cubic perovskite PbVO3 / LDA+U / net moment 0.2 μB/atom
Ni2Co7 (space group Immm), +2% biaxial strain in the (100) plane / r2SCAN meta-GGA / net moment 1.6 μB/atom
NaLiVF6 (space group P312) / OFR2 / net moment 0.1 μB/atom
Cr3Co (space group Pm-3n), +0.8% uniaxial strain along [001] / r2SCAN meta-GGA / net moment 0.7 μB/atom
Rh2Co3 (space group Fmmm), at 10 GPa / WC / net moment 1.2 μB/atom
Mn2Pd12BiSb (space group I4/mmm), spins alternating (101) planes / revTPSS / net moment 0.0 μB/atom
HoCo3Cu2 (space group P6/mmm) / r2SCAN meta-GGA / net moment 1.4 μB/atom
cesium tetrafluoromanganate(II) (space group I4/mmm) / r2SCAN+rVV10 / net moment 0.0 μB/atom
La2NiZrO6 (space group R-3) / r2SCAN+rVV10 (remark: not the ground state) / net moment 0.2 μB/atom
Pb2FeNbO6 (space group Fm-3m) / DFT (PBEsol) (remark: not the ground state) / net moment 0.5 μB/atom
MnIr3Al2 (space group P4/mmm) / DFT-LDA (remark: not the ground state) / net moment 0.7 μB/atom
MnN2Se2 (space group P-3m1), -3% biaxial strain in the (0001) plane / HSE06 hybrid DFT / net moment 0.6 μB/atom